DFT results

InMnGaF<sub>6</sub> (indium manganese gallium fluoride) [No. 149], (0001)-plane biaxial strain: -3% by AM05 → total magnetic moment per atom 0.56 Bohr magnetons per atom
CoCu2In2 [P3m1] by r2SCAN meta-GGA → total magnetic moment per atom 0.29 Bohr magnetons per atom
V<sub>3</sub>Au<sub>5</sub> intermetallic [No. 38] by DFT (PBEsol) (remark: doubtful) → total magnetic moment per atom 0.25 Bohr magnetons per atom
ZrFe<sub>2</sub>Ga intermetallic [No. 225] by HSE06 hybrid DFT → total magnetic moment per atom 1.30 Bohr magnetons per atom